With DFT-HSE06, we obtain for rhombohedral AuPtRh2Mg4 in R-3m a DOS near EF (about ±0.4 eV) of 0.177 states/eV per atom.
Calculations on a rhombohedral SnCu2Sr(11-20) slab in R-3m (6.7-Å-thick slab) with DFT-HSE06 yield a calculated E_gap of 0.0 eV.
Calculations on Pt substituting for Rh in Zr4RhCu3 in R-3m (1 in 4) with MACE-MPA-0 (machine-learned potential) yield a ΔE_sub of -0.4 eV.
Calculations on monoclinic Mo4Se3Te5 in Pm with r2SCAN+rVV10 yield an a-axis length of 5.978 Å, a unit-cell edge length b of 3.454 Å and a cell length c of 13.83 Å.
Calculations on Au substituting for Pd (next to 1 In, 6 Pd and 7 Ti) in Ti2Pd3In in P-3m1 (1 in 18) with BEEF-vdW yield a ΔE_sub of 0.4 eV.
Calculations on HfZrZn4 in F-43m with HISS yield a DOS near EF (about ±0.4 eV) of 0.816 states/eV per atom.
With DFT-PBEsol, we obtain for a neutral oxygen-site vacancy (site 3 of 4) in triclinic TiLi2Cs2O4 in P-1 (supercell size: 36 atoms, reference: pure elements) an E_f of 6.1 eV.
Calculations on a fergusonite NbGdO4(0 1 0) slab (5.5-Å-thick slab) with PBEsol+SOC yield a highest spin moment of any atom of 6.738 μ_B and a largest single-atom μ_orb (magnitude) of 0.017 μ_B.
With r2SCAN-L, we obtain for the neutral carbon interstitial in hexagonal Al9Fe2Ba in P6/mmm (24 atoms per supercell) a DOS near EF (about ±0.4 eV) of 0.369 states/eV per atom.
With r2SCAN+D3(BJ), we obtain for RbScTe2 in P63/mmc a formation energy from the elements of -1.5 eV/atom.
Calculations on vanadium-site chromium in tetragonal Ru2VSi in P4/mmm (1 of 8 replaced) with DFT-r2SCAN yield a ΔE_sub of 0.3 eV.
Calculations on orthorhombic Al3N2As in Cmc2_1 with MACE-MPA-0 (machine-learned potential) yield a ΘD (elastic) of 550.1 K.
Calculations on indium-site gallium in tetragonal InCuRa2O4 in P4/mmm (1 of 4 replaced) with DFT-r2SCAN yield an a-axis length of 4.187 Å, a cell length c of 8.152 Å, a mean distance between the dopant and its 6 nearest neighbours of 2.072 Å and a volume change per atom of -2.849 %.
Calculations on vanadium-site molybdenum in tetragonal VSiSb in P4/nmm (1 of 8 replaced) with DFT-PBEsol yield a ΔE_sub of 0.3 eV.
With DFT-r2SCAN, we obtain for a neutral lanthanum-site vacancy in tetragonal YLaBC2 in I4mm (25 atoms per supercell) an average outward displacement of the defect's nearest neighbors of 0.154 Å and a largest displacement magnitude among host-lattice atoms of 0.343 Å.
With DFT-PBEsol, we obtain for monoclinic La6GeTe5 in C2/m a DOS near EF (about ±0.4 eV) of 0.564 states/eV per atom.